Calculated properties

initially clean Al(111) with 7.3 F atoms added per nm², recoil ejection of AlF from the surface, single trajectory, recoil energy 9.413 eV, whole AlF group kicked along the outward surface normal, 3 Al–F bonds to the surface, group's Al atom 1.58 Å below the topmost atom, 0.83 nm² cell, 0 K | r²SCAN molecular dynamics | normal kinetic energy of AlF at 8.52 fs: 7.58 eV | normal kinetic energy of AlF at 19.58 fs: 4.28 eV | normal kinetic energy of AlF at 32.18 fs: 2.20 eV | normal kinetic energy of AlF at 53.89 fs: 1.03 eV | normal kinetic energy of AlF at 78.13 fs: 1.02 eV | normal kinetic energy of AlF at 104.22 fs: 0.80 eV